DFT results

With Boltzmann transport at a constant relaxation time (r²SCAN's bands fitted to HSE06's, with spin-orbit coupling), we obtain for CdAlSbTe in R3m (temperature: 900, bands: hse06, doping: 20) a Seebeck coefficient at 900 K and an electron concentration of 10²⁰ cm⁻³ in the constant relaxation time approximation of -186 uV/K, an electron conductivity effective mass m*_c (n = 10²⁰ cm⁻³, T = 900 K) of 0.23 m₀, a Fermi surface complexity factor at 900 K for an electron concentration of 10²⁰ cm⁻³ of 4.2, a doping-optimized n-type power factor at 900 K for a 10 fs scattering time of 73.8 μW/(cm K²), an n-type PF_max (best axis, 900 K, τ = 10 fs) of 93.0 μW/(cm K²) and an n-type power factor anisotropy at 900 K (best-axis peak over worst-axis value at the same doping) of 2.6.